DFT results

Formula	Space group	Theory	Remark	E_f [eV per atom]	experiment
BiO4Y	C2/c	LDA	doubtful: it includes the strain energy of another functional's geometry	-2.21	-
CaIn2Ge2	P-3m1	PET-OMAD-S (machine-learned potential)	-	-0.30	-
ordered ZrTaSi0.75Ge0.25	Amm2	PET-MAD-S 1.6 (machine-learned potential)	-	-0.74	-
AgCuSc	I4mm	LDA	-	-0.28	-
B5InP3Sb3	P3m1	MS1	-	0.07	-
ordered La3P2Se0.5S0.5	C2/m	HSE	-	-2.03	-
BiBrCaS2	C2/m	rev-vdW-DF2	-	-1.41	-
Co2GeIrSi2	P4mm	MS-PBEl	-	-0.26	-
CsRbSe	P42/mmc	PET-OMat-S (machine-learned potential)	-	-1.06	-
CsH4TlZn	I4mm	PET-MAD-S 1.6 (machine-learned potential)	-	0.04	-
RbNa2TeF	P4/mmm	HSE	-	-1.65	-
LiBiS	P21/m	vdW-DF3-opt2	-	-0.79	-
CaMgN2Rh2	P4/mmm	HSE	-	-0.38	-
NbZn6Zr	P4/mmm	HSE	-	-0.21	-
Ti3NbRu	R3m	GGA-PBEsol	-	-0.30	-
LuNbO4	Cmc21	MACE-MPA-0 (machine-learned potential)	-	-3.19	-
In2Rh	Fm-3m	HSE	-	-0.45	-
Mg4NiRh	P4/mmm	LDA	-	-0.25	-
ZrRu3Si2	P6/mmm	BEEF-vdW	-	-0.53	-
ZnSiO3	Ibam	r2SCAN-L	doubtful: it includes the strain energy of another functional's geometry	-2.32	ZnSiO3 (phase not stated): formation enthalpy = -294.6 kcal/mol (298 K)
ordered Cs0.5Rb1.5Te0.5Se0.5	I212121	GGA-PBEsol	-	-1.03	-
Ag2At6HgLi3	P31m	GGA-PBEsol	-	-0.63	-
ordered In0.75Ga0.25	I4/mmm	BEEF-vdW	-	0.03	-
Br2ClCs4F4I	Amm2	r2SCAN+SOC	-	-2.03	-